Calculated properties

Q: What does r²SCAN give for the (001) AgSn₂Bi surface (space group Cmcm, orthorhombic) (12.8 Å thick film)?
A: The surface energy σ is 0.49 J/m².

Q: What does HSE06 give for the (110) surface of Pt3Ag2 (space group I4/mmm) (7.8 Å film) (remark: doubtful: it includes the strain energy of another functional's geometry)?
A: The surface energy σ is 1.42 J/m².

Q: What does LDA give for the (11-20) Ni₂AuSn₂ surface (space group P3m1, trigonal) (4.3 Å thick film) (remark: doubtful: it includes the strain energy of another functional's geometry)?
A: The surface energy σ is 1.41 J/m².

Task: estimate the LDA result for the (110) NbRuCu surface (space group I4mm, tetragonal) (11.4 Å thick film) (remark: doubtful: it includes the strain energy of another functional's geometry).
Answer: surface energy σ 2.52 J/m²

Q: What does HSE06 give for the (010) YWN₃ surface (space group Pmc2₁, orthorhombic) (17.7 Å thick film)?
A: The surface energy σ is 1.01 J/m².

Q: What does GGA-PBEsol give for the (10-11) AlB2-type yttrium diboride surface (15.9 Å thick film)?
A: The surface energy σ is 1.91 J/m².

Task: estimate the HISS result for the (11-20) surface of AuCoO2 (space group R-3m) (7.2 Å film) (remark: doubtful: it includes the strain energy of another functional's geometry).
Answer: surface energy σ 1.24 J/m²

Q: What does HSE06 give for the (110) TiNbMnRu surface (space group F-43m, cubic) (8.6 Å thick film) (remark: doubtful: it includes the strain energy of another functional's geometry)?
A: The surface energy σ is 3.12 J/m².

Q: What does HSE06 give for the (100) surface of Cs2MgI4 (space group I4/mmm) (8.7 Å film)?
A: The surface energy σ is 0.11 J/m².

Task: estimate the r²SCAN+D3(BJ) result for the (010) InGaAs₂ surface (space group Pmc2₁, orthorhombic) (14.4 Å thick film).
Answer: surface energy σ 0.70 J/m²

Task: estimate the r²SCAN result for the (10-11) Ta₆Mo surface (space group R-3, rhombohedral) (8.2 Å thick film).
Answer: surface energy σ 2.97 J/m²

Q: What does GGA-PBEsol give for the (10-10) BaPd₂Ga surface (space group P6₃/mmc, hexagonal) (7.6 Å thick film)?
A: The surface energy σ is 1.16 J/m².

Task: estimate the r²SCAN+SOC result for the (100) surface of Mg3La2Pd2 (space group C2/m) (4.8 Å film) (remark: doubtful: it includes the strain energy of another functional's geometry).
Answer: surface energy σ 0.99 J/m²

Q: What does r²SCAN+SOC give for the (010) surface of MgCdZnTe3 (space group Cm) (4.5 Å film) (remark: doubtful: it includes the strain energy of another functional's geometry)?
A: The surface energy σ is 0.26 J/m².

Task: estimate the r²SCAN result for the (10-10) surface of wurtzite CdSe (space group P63mc) (3.7 Å film).
Answer: surface energy σ 0.29 J/m²

Q: What does r²SCAN give for the (110) surface of NaBaHgBi (space group F-43m) (11.3 Å film)?
A: The surface energy σ is 0.39 J/m².

Task: estimate the GGA-PBEsol result for the (010) Ga₂PSb surface (space group C2/m, monoclinic) (3.7 Å thick film).
Answer: surface energy σ 0.56 J/m²

Q: What does optB88-vdW give for the (10-11) SrMn₂F₆ surface (space group P-31m, trigonal) (10.5 Å thick film) (remark: doubtful: it includes the strain energy of another functional's geometry)?
A: The surface energy σ is 0.66 J/m².

Q: What does WC give for the (010) TaW₃ surface (space group Immm, orthorhombic) (4.5 Å thick film) (remark: doubtful: it includes the strain energy of another functional's geometry)?
A: The surface energy σ is 3.28 J/m².

Q: What does r²SCAN give for the (001) KLiO surface (space group Cmce, orthorhombic) (12.8 Å thick film)?
A: The surface energy σ is 0.94 J/m².

Task: estimate the PET-MAD-S 1.6 (machine-learned potential) result for the (110) Mg₃Sc₄Hf surface (space group P4/mmm, tetragonal) (11.4 Å thick film).
Answer: surface energy σ 1.18 J/m²

Q: What does PET-MAD-S 1.6 (machine-learned potential) give for a (010) slab of K₂ZrF₆ (dipotassium hexafluorozirconate) (space group C2/c, monoclinic) (11.4 Å thick film)?
A: The surface energy σ is 0.39 J/m².

Q: What does PET-OMAD-S (machine-learned potential) give for the (110) surface of Zr3Ga5 (space group Cmcm) (11.0 Å film)?
A: The surface energy σ is 1.63 J/m².

Q: What does MACE-MPA-0 (machine-learned potential) give for the (001) Ti₈C₂N surface (space group C2/m, monoclinic) (9.0 Å thick film)?
A: The surface energy σ is 1.87 J/m².